According to r²SCAN shifted to the HSE06 gap, monoclinic Na$_{3}$DyTm$_{2}$S$_{6}$ [C2/m] has a refractive index at 589 nm normal to the ab plane of 2.21, a refractive index at 589 nm for light polarized along a of 2.35 and a refractive index n$_{b}$ at 589 nm of 2.35.